Crystal, System, Theory, Remark, "Infrared intensity (per cell, field normal to the surface) [km/mol]"
α-cristobalite SiO2(101) with 4.9 single silanols per nm², "band of the Si-O stretch of O bonded to Hf and Si (mixed with the Hf-O stretch of O bonded to Hf and Si; one mode per cell) at the reacting site after the step O-HfCl3* + H2 → O-HfHCl2* + HCl (earlier: HfCl4 binds at O-H and loses Cl as HCl), 1.6 nm² cell", HSE06-D3(BJ), not checked against measurements; the product may have lower forms, 270